{"compound": "wurtzite ZnO", "space_group": "P63mc", "system": "N on O's site next to N on O's site, charge +1, spin 1/2, about C1 symmetry, nucleus: Zn with 3 O at 1.92 to 1.93 Å and 1 N at 2.16 Å, 2.16 Å from the atom with the most spin", "method": "r2SCAN on HSE06 geometries", "remark": "this charge is never the stable one", "quadrupole coupling eQVzz/h of ⁶⁷Zn [MHz]": 43.2, "net spin on the atom (in its Voronoi cell) [electrons]": 0.018}
{"compound": "InGaZnO4", "space_group": "P2/m", "system": "Zn on Ga's site next to Zn on Ga's site, Ga and Zn ordered in rows, charge -1, spin 1/2, about Cs symmetry, nucleus: Zn with 4 O at 1.96 to 2.04 Å, part of the defect, 2.04 Å from the atom with the most spin, mean of 2 alike", "method": "PBEsol on HSE06 geometries", "quadrupole coupling eQVzz/h of ⁶⁷Zn [MHz]": 10.2, "net spin on the atom (in its Voronoi cell) [electrons]": 0.008}